Computed values

We ran rev-vdW-DF2 on the bond scission of adsorbed CHCHCHCH that gives CHCHCH* and CH* on the Al-terminated (10-11) surface of Ni2Al3 (remark: this method missed its lab check) and found that its Ea from the adsorbed reactant is 0.90 eV. We ran rev-vdW-DF2 on the band of the rock of CH3 bonded to O (4 modes per cell) at the reacting site after the step O-Hf(OMe)3* + H2S → O-Hf(OMe)2(SH)* + MeOH (earlier: Hf(OMe)4 monomer binds at O-H and loses OMe as MeOH) on OH-terminated α-cristobalite SiO2(101) with 4.9 single Si-OH groups per nm² (1.6 nm² cell) (remark: such values missed their lab check in r2SCAN+rVV10; the product may have lower forms) and found that its intensity-weighted band center in the harmonic approximation is 1142 cm⁻¹. When the (Sr(Zr)–Nb(Zr)) defect complex in monoclinic zirconia (charge -2, spin 1/2, about C1 symmetry, nucleus: Zr with 7 O at 2.06 to 2.27 Å, 3.41 Å from the atom with the most spin) is calculated with hybrid DFT (HSE06) (remark: hardly checked against measurements for such a metal; the isotropic part is numerically unsure by about 3 MHz; the isotropic part lacks core polarization), the A(⁹¹Zr) principal value (smallest in magnitude) is -8.74 MHz, the zirconium-91 principal hyperfine coupling (intermediate in magnitude) is -9.60 MHz and the ⁹¹Zr principal hyperfine coupling constant of largest magnitude is -10.5 MHz. We ran ωB97X-D3(BJ) on an intermediate of the gas-phase ligand exchange BBr3 + Al(CH3)2Cl → BBr2Cl + Al(CH3)2Br (singlet, with both the old and the new bonds) and found that its entropy relative to the separated reactants at 298 K and 1 bar is -171.5 J/(mol K) and its Hirshfeld charge of the first reactant fragment is -0.13 e. When an O atom (bonded to 2 Ga and 1 Zn; 3.40 Å from the defect) at an O vacancy (charge +2; the missing O was bonded to 2 In and 1 Ga; nearest metals Ga at 2.4 Å, In at 2.4 Å, In at 2.4 Å, Zn at 3.0 Å and In at 3.6 Å) in amorphous In-Ga-Zn oxide (In:Ga:Zn = 1:2:1) is calculated with DFT (r2SCAN) (remark: such values missed their lab check; a learned potential made the glass), the oxygen-17 quadrupolar coupling C_Q is 4.48 MHz and the electric field gradient asymmetry parameter is 0.69. When C(Al) in Al3InAs4 in P-43m (an ordered alloy) is calculated with DD-RSH-CAM (remark: a charge may not be stable; this method missed its lab check), the E(-2/-1) - E_VBM is 2.17 eV and the E_CBM - E(-2/-1) is 0.09 eV. We ran harmonic transition-state theory on rev-vdW-DF2 on the reaction Ni(CH2CHCH2)(Cp)* → Ni(Cp)* + CH2CHCH2* on Si-terminated NiSi2(111) precovered with 15.6 Ni per nm² (1.15 nm² cell) (remark: this method missed its lab check on clean surfaces' barriers; DFT didn't follow the whole path) and found that its log10 kf(200 °C) in s⁻¹ is 5.4, its log10 kf(300 °C) in s⁻¹ is 6.8, its log10 kf(400 °C) in s⁻¹ is 7.8, its log10 of the backward rate constant in site⁻¹ s⁻¹ at 300 °C and unit coverages is 3.9 and its log10 of the reactive sticking probability at 300 °C is 0.0. We ran ωB97M-V with measured sublimation enthalpies on the reaction Ni(EtCp)2(g) + 2 CH3OH(g) → Ni(s) + 2 HCHO(g) + 7 C2H2(g) + 4 H2(g) (remark: this method missed its lab check) and found that its ΔrH(298 K) is 16.93 eV. We ran HSE06 ΔSCF on r2SCAN geometries on the O atom (of those within 4 Å) whose 1s level changes most at an O vacancy (charge 0) in amorphous multicomponent oxide with In, Ga and Zn cations in a mole ratio of 4:2:3 (remark: not checked against measurements; a learned potential made the glass; some sites may ionize in a larger cell; some sites include a lasting rearrangement of the glass) and found that its mean O 1s core-level binding-energy shift over 23 sites (relative to the O mean in the defect-free film) is -0.23 eV, its lowest O 1s core-level shift among 23 sites, relative to the mean O 1s binding energy of the defect-free film is -0.98 eV, its shift in O 1s core-electron binding energy (ΔCEBE) from the O average of the film without defects, maximum of 23 sites is 0.36 eV, its 1σ scatter in ΔEB(O 1s) over 23 sites is 0.35 eV, its mean O 1s core-level binding-energy shift over the 3 sites bonded to 2 In, 1 Ga and 1 Zn (relative to the O mean in the defect-free film) is -0.22 eV and its O 1s core-level binding energy shift relative to the O average in the defect-free film, averaged over the 4 sites bonded to 3 In and 1 Zn is -0.14 eV. We ran HSE06-D3(BJ)//r2SCAN+rVV10 on the reaction O-ZnCl* + H2O → O-Zn(OH)* + HCl (co-reactant's ligand exchange; following O-H* + ZnCl2 → O-ZnCl* + HCl; the grafted Zn is bonded to one O and one OH of the surface) on hydroxylated wurtzite ZnO(0001) facet with bridging OH groups at a density of 5.6 per square nanometre (1.08 nm² cell) (remark: not checked against measurements; the polar slab has an unscreened field; the reference surface relaxed to a lower form; the surface rearranged as it relaxed) and found that its energy of the separated products relative to the separated reactants for the best site identified is 1.03 eV. When Pt(In) in AlIn3As4 in P-43m (an ordered alloy) is calculated with r2SCAN+rVV10, the nearest-neighbor Pt-As distance (charge state +2) is 2.42 angstrom, the Pt displacement from the ideal lattice site, charge state +2 is 0.02 angstrom, the nearest-neighbor Pt-As distance (charge state 0) is 2.43 angstrom and the Pt displacement from the ideal lattice site, charge state 0 is 0.20 angstrom. We ran HISS on Fe on Ga's site next to a vacancy of Ga in wurtzite GaN in P63mc (net spin 2 μB at charge 0 and 3 μB at charge -1) (remark: the spin is unsure; may be a broken-symmetry spin state) and found that its ΔQ (0/-1) is 1.81 amu^½ Å and its maximum ionic displacement between the 0 and -1 charge states is 0.11 angstrom. We ran DFT (r2SCAN) on an O atom (bonded to 4 Ga; 2.68 Å from the defect) at an O vacancy (charge 0; the missing O was bonded to 1 In and 2 Ga; nearest metals Ga at 1.4 Å, In at 2.0 Å, Ga at 2.7 Å, Ga at 2.9 Å and Ga at 3.3 Å) in amorphous oxide of In and Ga in the atomic ratio 1:5 (remark: such values missed their lab check; a learned potential made the glass; the sign means little, as η is near 1) and found that its oxygen-17 quadrupolar coupling C_Q is -2.60 MHz and its electric field gradient asymmetry parameter is 0.97. We ran r2SCAN+rVV10 on a free-standing (001) film of 6 cation layers cut from antipolar orthorhombic (Pbca) ZrO2 (indexed on a 10.1 × 5.3 × 5.1 Å cell, bare, doped with 2 Y for Zr and 1 O vacancy per 53 Å² cell, dopants in the middle layers) (remark: not checked against measurements; the doped film is only metastable; includes a rearrangement of a face) and found that its energy to dissolve bixbyite Y2O3 in the host and precipitate monoclinic ZrO2 is 0.340 eV per Y and its magnitude of the doping-induced change in the vacuum-level step is 0.42 eV. We ran DFT (r2SCAN) on an In atom (bonded to 6 O; 3.77 Å from the defect) at an O vacancy (charge 0; the missing O was bonded to 2 Ga and 1 Zn; nearest metals Ga at 1.3 Å, Zn at 1.9 Å, Ga at 2.7 Å, Zn at 2.8 Å and In at 3.4 Å) in amorphous multicomponent oxide with In, Ga and Zn cations in a mole ratio of 2:1:2 (remark: such values missed their lab check, which had only other elements; a learned potential made the glass; includes a lasting rearrangement of the glass) and found that its ¹¹⁵In C_Q is -94 MHz and its electric field gradient asymmetry parameter is 0.07. We ran RPBE//rev-vdW-DF2 on the splitting of SiF3N(CH3)2* into N(CH3)2* and SiF3* on the (010) face of NiSi terminated by nickel and silicon (b the shortest axis, c the longest) (remark: not checked against measurements) and found that its reaction energy relative to isolated adsorbed species, without coadsorbate interactions is -0.73 eV.